Al2 S4 Sr1 (space group Fddd), (010)-oriented surface, terminated by a half layer of Sr, with S beneath, from the bulk band edges | r²SCAN | electron affinity: 2.08 eV
Sr2.7Ba0.3V2O8 (space group R-3m), random alloy | HSE06 (remark: The cell didn't keep the structure that is given, since the atoms of one kind of site moved 0.20 Å together, so its values are those of a distorted form) | gaps to the conduction edge at other points (near k = (0.38, 0, 1.13)): 5.42 eV | gaps to the conduction edge at other points (Γ): 5.63 eV
SnGeTe2 (space group R-3m), (10-11) surface, ending in half a plane of Sn over Te, from the bulk band edges | r2SCAN+rVV10 | ionization potential: 4.18 eV
Pd1 Y1 Zn1 (space group Pnma), (100)-oriented surface, Y-terminated, with Zn beneath | r²SCAN | tensile surface stress averaged over directions: 0.9 N/m
Cd1 Mg1 Te2 (space group Amm2), (001)-oriented surface, terminated by a half layer of Mg, with 2 Te beneath, from the bulk band edges | HSE06 | ionization potential: 4.96 eV
Cu₀.₉Ag₀.₁InTe₂ (space group I4̄2d), substitutionally disordered alloy | r2SCAN+rVV10 | mean nearest neighbour distances (Cu–Te): 2.57 Å | mean nearest neighbour distances (Ag–Te): 2.74 Å
beta-Ga₂O₃, Li–Fe complex (Li_Ga–Fe_Ga) | r²SCAN | transition level above valence band (+2/+1): -0.07 eV | transition level above valence band (+1/0): 0.29 eV | transition level above valence band (0/-1): 0.99 eV | transition level above valence band (-1/-2): 1.58 eV
wurtzite GaN (space group P63mc), Ca on Ga's site next to Mg on Ga's site | HSE06 (remark: the host may rearrange around Ca_Ga–Mg_Ga(+1); shallow levels aren't counted) | highest stable charge: 1 e
Al2 Ba1 Si2 (space group I4/mmm), (101)-oriented surface, terminated by a half layer of Ba, with Al beneath | r²SCAN | tensile surface stress averaged over directions: 0.0 N/m
Co1 F4 Rb2 (space group I4/mmm), (001)-oriented surface, RbF-terminated, with CoF₂ beneath, from the bulk band edges | r2SCAN+U | ionization potential: 4.32 eV
beta-V₂N (space group P3̄1m), (0001)-oriented surface, terminated by a half layer of N, with 3 V beneath | r²SCAN | tensile surface stress averaged over directions: 0.0 N/m
Ni3 Sn4 (space group C2/m), W at infinite dilution | r²SCAN (remark: it replaces Ni) | heat of solution at saturation: 1.96 eV | change of volume: 12.4 Å³ per solute atom
La₂Zr₂O₇ pyrochlore, Ce replacing La (Ce_La), in the growth environment that most promotes this defect | r2SCAN with HSE06 band edges | formation energy with Fermi level in mid gap: 0.00 eV
Cl6 Cs2 Li1 Sc1 (space group R3̄m), Ba replacing Cs (Ba_Cs), Wyckoff position 6c at (0, 0, 0.13), growth conditions giving the defect its lowest formation energy | r2SCAN+rVV10 with HSE06 band edges (remark: further charges may be stable) | formation energy with Fermi level in mid gap: -1.45 eV
Pb2 Pd1 (space group I4/mcm), (110)-oriented surface, terminated by a half layer of Pb, with Pb beneath | r²SCAN | work function: 3.93 eV
TiTa3N4 (space group Pm-3m), (111) surface, ending in half a plane of N over TiTa3 | r²SCAN | work function: 5.09 eV
tungstenite (WS₂) (space group P6₃/mmc), Tm replacing W (Tm_W) | r2SCAN+rVV10 with HSE06 band edges (remark: further charges may be stable; 4f levels left out) | transition level above valence band (0/-1): 0.12 eV | transition level below conduction band (0/-1): 1.46 eV
Ag2 Mg1 S4 Si1 (space group I4̄), Al replacing Mg (Al_Mg) | r2SCAN with HSE06 band edges (remark: further charges may be stable) | unpaired electrons (charge +1): 0.00 | unpaired electrons (charge 0): 1
Ti3Te4 (space group C2/m), (20-1) surface, ending in Te over Te and Ti | r2SCAN+rVV10 | surface energy: 0.38 J/m2
C1 F1 N2 Y1 (space group P2₁/m), Si replacing N (Si_N), on the 2e position, fractional coordinates 0.56, 0.25, 0.78 | r2SCAN with HSE06 band edges (remark: further charges may be stable) | unpaired electrons (charge +3): 0.00 | unpaired electrons (charge +2): 1 | unpaired electrons (charge 0): 1 | unpaired electrons (charge -1): 0.00
B2 Cr1 (space group P6₃/mmc), (0001)-oriented surface, Cr-terminated, with 2 B beneath and, on the other side, B-terminated, with B beneath | r²SCAN | mean surface energy: 3.82 J/m² | mean tensile surface stress averaged over directions: -1.7 N/m
Hf1 N4 Ti3 (space group Pm3̄m), (110)-oriented surface, terminated by a half layer of Ti₂N₂, with HfTiN₂ beneath | r²SCAN | tensile surface stress averaged over directions: 2.7 N/m
MgSe0.489S0.511 (space group F-43m), random alloy | HSE06 | theoretical band gap with spin-orbit coupling: 3.85 eV | theoretical gap bowing: 0.74 eV | bowing with spin-orbit coupling: 0.80 eV
Ba3 O13 V4 (space group C2/c), (201̄)-oriented surface, O-terminated, with O and VO₃ beneath, from the bulk band edges | r²SCAN | electron affinity: 4.40 eV
As2 Ni1 Y2 (space group P6₃/mmc), (101̄0)-oriented surface, terminated by As (out of Y₂As), with 2 Y (out of Y₂As) and Ni₂As₂ beneath | r²SCAN | outer atoms move out from slab middle (As): -0.16 Å
Pd3 Te2 (space group Cmcm), (001)-oriented surface, terminated by a half layer of Te, with Pd beneath | r²SCAN | outer atoms move out from slab middle (Te): -0.08 Å
B1 Cu2 Ga1 S4 (space group I4̄), (102)-oriented surface, S-terminated, with Cu₂GaBS₂ beneath | r²SCAN | mean surface energy: 0.53 J/m² | filled surface states above valence top: 0.27 eV | empty surface states below conduction bottom: 0.85 eV | mean tensile surface stress averaged over directions: 0.2 N/m
Ga2 Zr3 (space group P4/mbm), (201)-oriented surface, Ga-terminated, with Zr beneath | r²SCAN | moment within spheres of topmost atoms (Zr): 0.04 μB
Ba1 Ir1 Ni1 Sr1 (space group R3m) | r2SCAN+rVV10 | exfoliation energy: 37.8 meV/Å² | exfoliation energy: 145 meV/atom | layer states at Fermi level: 0.53 per eV per atom | layer step in vacuum level: 0.20 eV | layer thickness between outermost nuclei: 3.94 Å
cubic Laves phase TaCo₂, (100)-oriented surface, Ta-terminated, with 2 Co beneath | r²SCAN | work function: 4.05 eV
Cu1 Er1 S2 (space group Pnma), Sm replacing Er (Sm_Er), in the growth environment that most promotes this defect | r2SCAN with HSE06 band edges | formation energy with Fermi level at valence band top (charge 0): 0.22 eV | formation energy with Fermi level at valence band top (charge -1): 3.21 eV | formation energy with Fermi level at valence band top (charge -2): 6.20 eV
Ge1 O6 Sr1 Te1 (space group P312), O vacancy (V_O) | r2SCAN with HSE06 band edges (remark: further charges may be stable) | emission width at 300 K (electron capture at charge +1): 0.74 eV